LaMnNiSi2 (I-4m2) by r2SCAN meta-GGA => nearest neighbours (Mn–Si) 2.43 Å, nearest neighbours (Ni–Si) 2.43 Å, nearest neighbours (La–Si) 3.19 Å
VOF (P2/m) by r2SCAN+U => nearest neighbours (V–O) 1.85 Å, nearest neighbours (V–F) 2.03 Å
Li<sub>2</sub>Sr<sub>2</sub>ZrS<sub>5</sub> (C2/m) by r2SCAN meta-GGA => nearest neighbours (Li–S) 2.36 Å, nearest neighbours (Zr–S) 2.53 Å, nearest neighbours (Sr–S) 2.95 Å
A-site-ordered perovskite SmCu₃Fe₄O₁₂ by r2SCAN+U => nearest neighbours (Cu–O) 1.87 Å, nearest neighbours (Fe–O) 2.00 Å, nearest neighbours (Sm–O) 2.59 Å